Calculated properties

| Compound | Symmetry | Theory | Result |
|---|---|---|---|
| Ga2 Mn1 Nb6 | P$\bar{6}$2m, hexagonal | DFT-r2SCAN | mean Bader effective charge Q$_{B}$ of Nb 0.57 e; mean Bader effective charge Q$_{B}$ of Mn -1.13 e; mean Bader effective charge Q$_{B}$ of Ga -1.14 e |
| Au1 Mg8 Zn2 | Immm, orthorhombic | DFT-r2SCAN | worst-axis ρ$_{0λ}$ 16.1 ×10⁻¹⁶ Ω m² |
| Fe1 O1 Se1 Sr1 | Pnma, orthorhombic | DFT-r2SCAN | Fe 3d orbital occupancy per atom 6.3; mean energy of the filled iron 3d states measured from the valence band edge -2.94 eV; O 2p orbital occupancy per atom 5.2; mean energy of the filled oxygen 2p states measured from the valence band edge -4.70 eV; Se 4p orbital occupancy per atom 5.2; mean energy of the filled selenium 4p states measured from the valence band edge -3.07 eV |
| Co2 In2 O7 | I4$_{1}$/amd, tetragonal | DFT-HSE06 | calculated minimum direct band gap 1.88 eV |